Simulation summary

Q: What does transition-state theory on r²SCAN+rVV10 give for the reaction MoCl5 → MoCl4* + Cl* (opening one of the surface's Si-O bonds) on dried amorphous SiO2, with strained, exposed Si and 1.4 free OH per nm² (1.45 nm² cell, gas at 10 Pa) (remark: this method missed its lab check on sticking probabilities; an upper limit; no saddle was found; one patch of a glass that a learned potential made; the slab has a lower form)?
A: The log10 of the site-normalised net rate (s⁻¹) at 150 °C, parallel reactions not considered is 4.2, the log10 of the site-normalised net rate (s⁻¹) at 250 °C, parallel reactions not considered is 4.1, the log10 of the site-normalised net rate (s⁻¹) at 350 °C, parallel reactions not considered is 4.1 and the log10 of the site-normalised net rate (s⁻¹) at 450 °C, parallel reactions not considered is 4.1.

Task: estimate the transition-state theory on HSE06-D3(BJ)//r²SCAN+rVV10 result for the reaction N-H* + HfCl4 → N-HfCl3* + HCl at a full inhibitor layer of benzoic acid (bound by PhCOOH + NH2* → C7H5O2* + NH3; 4.3 per nm²) on amorphous Si3N4 surface with 4.3 NH2 nm⁻² and 4.3 NH nm⁻² (A = 1.16 nm², P = 10 Pa) (remark: not checked against measurements; from a constrained structure, not a true saddle; its edge-sharing tetrahedra may be unusually reactive; one patch of a glass that a learned potential made; the final products' energy is unknown; the slab has a lower form; with estimated vibrations).
Answer: log10 of the site-normalised net rate (s⁻¹) at 150 °C, parallel reactions not considered -34.7, log10 of the site-normalised net rate (s⁻¹) at 250 °C, parallel reactions not considered -28.4 and log10 of the site-normalised net rate (s⁻¹) at 350 °C, parallel reactions not considered -24.1

Q: What does transition-state theory on optB88-vdW//r²SCAN+rVV10 give for the reaction MoCl5 → MoCl4* + Cl* at a full inhibitor layer of acetylacetone (enol) (bound by Hacac → C5H7O2* + ½ H2; 2.4 per nm²), less one molecule per cell, on clean platinum (111) surface (A = 1.67 nm², P = 10 Pa) (remark: not checked against measurements; its electronic state is in doubt; the product can fall back, so it assumes a further step that takes 1 s; with estimated vibrations)?
A: The log10 of the site-normalised net rate (s⁻¹) at 250 °C, parallel reactions not considered is -0.3, the log10 of the site-normalised net rate (s⁻¹) at 400 °C, parallel reactions not considered is -0.1 and the log10 of the site-normalised net rate (s⁻¹) at 550 °C, parallel reactions not considered is -0.3.

Task: estimate the transition-state theory on rev-vdW-DF2//r²SCAN+rVV10 result for the reaction Si(nBu)(OH)3 → C4H11O3Si* + H* (by C-H scission; Si(nBu)(OH)3 = butyltrihydroxysilane) on clean copper (111) surface (A = 0.88 nm², P = 10 Pa) (remark: this method missed its lab check on sticking probabilities; assumes that the H is carried off; crowded by its periodic images; with estimated vibrations).
Answer: log10 of the site-normalised net rate (s⁻¹) at 150 °C, parallel reactions not considered -8.3, log10 of the site-normalised net rate (s⁻¹) at 250 °C, parallel reactions not considered -7.0, log10 of the site-normalised net rate (s⁻¹) at 350 °C, parallel reactions not considered -6.2 and log10 of the site-normalised net rate (s⁻¹) at 450 °C, parallel reactions not considered -5.5

Q: What does transition-state theory on rev-vdW-DF2//r²SCAN+rVV10 give for the reaction PhCOOH → C7H5O2* + H* (by O-H scission; PhCOOH = benzoic acid) on clean molybdenum (110) surface (A = 1.12 nm², P = 10 Pa) (remark: this method missed its lab check on sticking probabilities)?
A: The log10 of the site-normalised net rate (s⁻¹) at 150 °C, parallel reactions not considered is 4.4, the log10 of the site-normalised net rate (s⁻¹) at 250 °C, parallel reactions not considered is 4.3, the log10 of the site-normalised net rate (s⁻¹) at 350 °C, parallel reactions not considered is 4.3 and the log10 of the site-normalised net rate (s⁻¹) at 450 °C, parallel reactions not considered is 4.2.

Q: What does transition-state theory on rev-vdW-DF2//r²SCAN+rVV10 give for the reaction O-H* + HfCp2Cl2 → O-Hf(C5H5)2Cl* + HCl (HfCp2Cl2 = dichlorobis(cyclopentadienyl)hafnium) at a full inhibitor layer of (dimethylamino)trimethylsilane (bound by SiMe3(NMe2) + H* → SiC3H9* + C2H7N; 2.5 per nm²), less one molecule per cell, on amorphous HfO2 surface with an OH density of 6.7 nm⁻² (A = 1.19 nm², P = 10 Pa) (remark: not checked against measurements; from a constrained structure, not a true saddle; one patch of a glass that a learned potential made; with estimated vibrations)?
A: The log10 of the site-normalised net rate (s⁻¹) at 150 °C, parallel reactions not considered is -8.6, the log10 of the site-normalised net rate (s⁻¹) at 250 °C, parallel reactions not considered is -7.1 and the log10 of the site-normalised net rate (s⁻¹) at 350 °C, parallel reactions not considered is -6.0.

Task: estimate the transition-state theory on rev-vdW-DF2//r²SCAN+rVV10 result for the reaction AlMe3 → C3H8Al* + H* (by C-H scission; AlMe3 = trimethylaluminium) at a full inhibitor layer of acetic acid (bound by AcOH → C2H3O2* + ½ H2; 7.6 per nm²), less one molecule per cell, on clean ruthenium (0001) surface (A = 1.57 nm², P = 10 Pa) (remark: not checked against measurements; an unconfirmed saddle; assumes that the H is carried off; the inhibitors move aside, over an unknown barrier; with estimated vibrations).
Answer: log10 of the site-normalised net rate (s⁻¹) at 150 °C, parallel reactions not considered 0.6, log10 of the site-normalised net rate (s⁻¹) at 250 °C, parallel reactions not considered 0.2 and log10 of the site-normalised net rate (s⁻¹) at 350 °C, parallel reactions not considered 0.0

Q: What does transition-state theory on optB88-vdW//r²SCAN+rVV10 give for the reaction Ru(EtCp)(dmpd) → C14H19Ru* + H* (by C-H scission; Ru(EtCp)(dmpd) = (2,4-dimethylpentadienyl)(ethylcyclopentadienyl)ruthenium) on clean tungsten (110) surface (A = 1.13 nm², P = 10 Pa) (remark: r2SCAN+rVV10 missed its lab check on sticking probabilities; crowded by its periodic images; from a constrained structure, not a true saddle; other bonds change too; the adsorbed molecule has a nearly broken bond; with estimated vibrations)?
A: The log10 of the site-normalised net rate (s⁻¹) at 150 °C, parallel reactions not considered is -9.7, the log10 of the site-normalised net rate (s⁻¹) at 250 °C, parallel reactions not considered is -5.1, the log10 of the site-normalised net rate (s⁻¹) at 350 °C, parallel reactions not considered is -1.9 and the log10 of the site-normalised net rate (s⁻¹) at 450 °C, parallel reactions not considered is 0.4.

Q: What does transition-state theory on rev-vdW-DF2//r²SCAN+rVV10 give for the reaction O-H* + HfCl4 → O-HfCl3* + HCl at a full inhibitor layer of acetylacetone (enol) (bound by Hacac + OH* → C5H7O2* + H2O; 3.0 per nm²), less one molecule per cell, on hydroxylated m-ZrO2(-111) surface (4.5 bridging OH/nm²) (A = 1.33 nm², P = 10 Pa) (remark: not checked against measurements; a lower path may exist; from a constrained structure, not a true saddle; the reference layer relaxed to a lower form; the top may be a constrained point on the way into the layer; with estimated vibrations)?
A: The log10 of the site-normalised net rate (s⁻¹) at 150 °C, parallel reactions not considered is 4.1, the log10 of the site-normalised net rate (s⁻¹) at 250 °C, parallel reactions not considered is 4.1 and the log10 of the site-normalised net rate (s⁻¹) at 350 °C, parallel reactions not considered is 4.1.

Task: estimate the transition-state theory on ωB97M-V//r²SCAN+rVV10 result for the reaction HfCp2Me2 → Hf(C5H5)2Me* + Me* (HfCp2Me2 = bis(cyclopentadienyl)dimethylhafnium) on amorphous Al2O3 surface with an OH density of 7.2 nm⁻² (A = 1.11 nm², P = 10 Pa) (remark: r2SCAN+rVV10 missed its lab check on sticking probabilities; includes a surface proton's move; one patch of a glass that a learned potential made; other bonds change too; the product can fall back, so it assumes a further step that takes 1 s; the slab has a lower form; with estimated vibrations).
Answer: log10 of the site-normalised net rate (s⁻¹) at 150 °C, parallel reactions not considered -5.0, log10 of the site-normalised net rate (s⁻¹) at 250 °C, parallel reactions not considered -4.6, log10 of the site-normalised net rate (s⁻¹) at 350 °C, parallel reactions not considered -4.3 and log10 of the site-normalised net rate (s⁻¹) at 450 °C, parallel reactions not considered -5.0

Task: estimate the transition-state theory on ωB97M-V//r²SCAN+rVV10 result for the reaction O-[C3H9Si]* + MoO2Cl2 → O-MoOCl2(O[C3H9Si])* at a full inhibitor layer of (dimethylamino)trimethylsilane (bound by SiMe3(NMe2) + H* → SiC3H9* + C2H7N; 2.7 per nm²), less one molecule per cell, on amorphous WO3 with 4.1 OH per nm² (a model of tungsten's native oxide) (1.46 nm² cell, gas at 10 Pa) (remark: not checked against measurements; one patch of a glass that a learned potential made; the product can fall back, so it assumes a further step that takes 1 s; with estimated vibrations).
Answer: log10 of the site-normalised net rate (s⁻¹) at 250 °C, parallel reactions not considered -11.3, log10 of the site-normalised net rate (s⁻¹) at 400 °C, parallel reactions not considered -10.4 and log10 of the site-normalised net rate (s⁻¹) at 550 °C, parallel reactions not considered -11.2

Task: estimate the transition-state theory on r²SCAN+rVV10 result for the reaction Ta(NMe2)5 → C10H29N5Ta* + H* (by C-H scission, with the H going to the surface's N; Ta(NMe2)5 = pentakis(dimethylamido)tantalum) on clean TiN(100) surface (A = 1.16 nm², P = 10 Pa) (remark: this method missed its lab check on sticking probabilities; crowded by its periodic images; the product can fall back, so it assumes a further step that takes 1 s; with estimated vibrations).
Answer: log10 of the site-normalised net rate (s⁻¹) at 150 °C, parallel reactions not considered -6.5, log10 of the site-normalised net rate (s⁻¹) at 250 °C, parallel reactions not considered -6.6, log10 of the site-normalised net rate (s⁻¹) at 350 °C, parallel reactions not considered -8.5 and log10 of the site-normalised net rate (s⁻¹) at 450 °C, parallel reactions not considered -9.8

Task: estimate the transition-state theory on optB88-vdW//r²SCAN+rVV10 result for the reaction MoCp2H2 → MoH(C5H5)2* + H* (MoCp2H2 = bis(cyclopentadienyl)dihydridomolybdenum) on Cu2O(100) slab with 5.6 bridge-bonded OH per nm² (native Cu oxide model) (A = 1.43 nm², P = 10 Pa) (remark: r2SCAN+rVV10 missed its lab check on sticking probabilities; a lower path may exist; the product can fall back, so it assumes a further step that takes 1 s).
Answer: log10 of the site-normalised net rate (s⁻¹) at 150 °C, parallel reactions not considered -9.0, log10 of the site-normalised net rate (s⁻¹) at 250 °C, parallel reactions not considered -7.4, log10 of the site-normalised net rate (s⁻¹) at 350 °C, parallel reactions not considered -7.3 and log10 of the site-normalised net rate (s⁻¹) at 450 °C, parallel reactions not considered -8.1